Computed values

HfCuNS (R-3m), substitutional I impurity at the S site, site fraction 1/8
functional: HSE06
remark: doubtful: it includes the strain energy of another functional's geometry
ΔE_sub: 2.53 eV

Mg2BiPO6 (Cmcm), Ge substituting for P, 1 in 4
functional: mBJ
total spin moment per cell: 1 μ_B
largest on-site spin moment: 0.760 μ_B

InGaTe2 (P-3m1)
functional: HSE06+D3
average volume per atom: 33.7 Å³ per atom

Al9Y2Ca (R-3m), substitutional Sr impurity at the Y site, site fraction 1/8
functional: HSE12
electronic density of states near the Fermi level (within about 0.4 eV): 0.346 states/eV per atom

Pd5Pt4Ge4 (P-1), neutral Ge monovacancy, 26-atom simulation cell
functional: HISS
electronic density of states near the Fermi level (within about 0.4 eV): 0.299 states/eV per atom

Y6Si2SbTe3 (P-1), neutral Sb-on-Si antisite, 36-atom cell, from the pure elements
functional: LDA
remark: doubtful: it includes the strain energy of another functional's geometry
formation energy E_f: -1.08 eV

NaCNS (1 1 0) surface (Pnma), 9.6 Å thick film
functional: r2SCAN
VBM depth below vacuum: 5.42 eV

Sn7Ni4Sr4Si (Cm)
functional: HSE06
average volume per atom: 23.5 Å³ per atom

Ga2Au (Fm-3m)
functional: r2SCAN+rVV10
electronic density of states near the Fermi level (within about 0.2 eV): 0.293 states/eV per atom
Fermi-surface average of vF: 11.60 10⁵ m/s

Ta2W3S9Se (R3m), neutral W vacancy (site 3 of 3), 45-atom cell
functional: r2SCAN+rVV10
electronic density of states near the Fermi level (within about 0.4 eV): 0.320 states/eV per atom

NiCo2Fe2 (1 0 0) surface (I4mm), 3.7 Å thick film
functional: r2SCAN
electronic density of states near the Fermi level (within about 0.2 eV): 0.664 states/eV per atom
spin polarization near the Fermi level: -60.08 %
largest on-site spin moment: 3.091 μ_B

ZnAgAu2Sc2Mg2 (P-4m2), neutral Au monovacancy (site 2 of 2), 32-site supercell, all Δμ = 0 relative to the elemental phases
functional: mBEEF
remark: doubtful: it includes the strain energy of another functional's geometry
formation energy E_f: 2.58 eV